Computed values

DFT-r2SCAN predicts that a neutral selenium-on-phosphorus antisite in La8P3Se5 (#166) (32-atom supercell, elemental reference states) has a defect formation enthalpy ΔH_f of -0.59 eV. DFT-HSE06 predicts that the (111) surface of Cs2BiF6 (Fm-3m) (16.1 Å film) (remark: doubtful: the average over energy may be far from the value at the Fermi level itself, and can even change the other way) has a density of electronic states g(E) within roughly 0.2 eV on either side of the Fermi level of 0.520 states/eV per atom. PBEsol+SOC predicts that copper substituting for magnesium in trirutile-type magnesium tantalate (site fraction 1/4) has a total spin magnetic moment of the cell of 1 Bohr magnetons, a largest on-site spin moment of 0.608 Bohr magnetons and a magnitude of the largest atomic orbital magnetic moment of 0.082 Bohr magnetons. DFT-r2SCAN predicts that Ag substituting for In (site 1 of 2) in bixbyite In2O3 (Ia-3) (1 in 16) has a total spin magnetic moment of the cell of 2 Bohr magnetons and a largest on-site spin moment of 0.756 Bohr magnetons. MACE-MPA-0 (machine-learned potential) predicts that Zr2CoPt (Pmc21) has a ΔH_f of -0.68 eV/atom. r²SCAN+SOC gives Ti5In4Al (#123) (remark: doubtful: it includes the strain energy of another functional's geometry) a ΔH_f of -0.30 eV/atom. OFR2 predicts that a neutral Ca-on-Sn antisite in Ba4CaSn3O12 (Im-3m) (40-atom cell) has a density of electronic states g(E) within roughly 0.4 eV on either side of the Fermi level of 0.826 states/eV per atom. DFT-PBEsol predicts that KAg3Cl2F4 (#65) has a mean atomic volume of 19.8 Å³/atom. PET-MAD-S 1.6+D3(BJ) (machine-learned potential) gives KClF6 (#148) (remark: without LO-TO splitting) a highest phonon wavenumber at q = 0 (without LO–TO splitting) of 570 cm⁻¹. DFT-PBEsol gives a (110) film of ScHfZn2 (about 9 Å thick, with Zr for the outermost Hf) a mean nearest-neighbour distance of 2.796 Å, a distance between the outermost atomic planes of 7.027 Å and a first-neighbor distance from a substitutional site to the film's host atoms of 2.778 Å. DFT-r2SCAN predicts that bismuth substituting for tin in RhSn2 (#140) (site fraction 1/16) has a substitution energy E_sub of 0.63 eV. vdW-DF3-opt2 gives a neutral gallium-on-indium antisite (site 1 of 4) in In2GaPAs2 (#156) (48-site supercell) a computed E_LUMO − E_HOMO of 0.000 eV. DFT-r2SCAN gives Sr4SbAs (#123) a density of electronic states g(E) within roughly 0.4 eV on either side of the Fermi level of 0.460 states/eV per atom. DFT (LDA) gives zinc substituting for gallium in GaSiTe4 (#82) (site fraction 1/8) (remark: doubtful: it includes the strain energy of another functional's geometry) a substitution energy E_sub of 0.55 eV. DFT-PBEsol predicts that the Hf4Se(100) surface (#122) (12.4 Å slab) has a density of electronic states g(E) within roughly 0.2 eV on either side of the Fermi level of 0.775 states/eV per atom. DFT-r2SCAN predicts that the Rh8Ni(001) surface (#139) (5.6 Å slab) has a specific surface energy of 2.54 J/m2. TASK predicts that a neutral Ga vacancy (site 2 of 3) in InGa3Al3P7 (R3m) (42-atom cell) has a largest on-site spin moment of 0.330 Bohr magnetons. DFT-r2SCAN predicts that the (100) surface of Ni2HfGe2 (P4/nmm) (3.8 Å film) has a mean nearest-neighbour distance of 2.353 Å, a film thickness measured between the outermost atomic centers of 2.948 Å and a min. internuclear distance of 2.298 Å. DFT (LDA) predicts that the Mg2Y3Sc(101) surface (#123) (13.9 Å slab) has a computed bandgap of 0.00 eV. HSE12s predicts that the (11-20) surface of Cr3N (P6322) (6.9 Å film) (remark: doubtful: it includes the strain energy of another functional's geometry) has a specific surface energy of 2.40 J/m2. r²SCAN+SOC predicts that a neutral hafnium-on-iridium antisite in Ca2HfIr3 (#194) (36-atom supercell, elemental reference states) (remark: doubtful: it includes the strain energy of another functional's geometry) has a defect formation enthalpy ΔH_f of 1.81 eV. DFT-PBEsol predicts that the SrNiGe2(001) surface (#63) (4.2 Å slab) has a density of electronic states g(E) within roughly 0.2 eV on either side of the Fermi level of 0.776 states/eV per atom. DFT-HSE06 predicts that the cobalt ditelluride(100) surface (#12) (9.6 Å slab) (remark: doubtful: it includes the strain energy of another functional's geometry) has a specific surface energy of 0.60 J/m2. DFT-PBEsol predicts that Ca2PdRh3Ge2P2 (#5) has a density of electronic states g(E) within roughly 0.4 eV on either side of the Fermi level of 0.534 states/eV per atom and an E_mix (ref. CaRh2GeP and CaPd2GeP, both I4mm) of 17.07 meV/atom.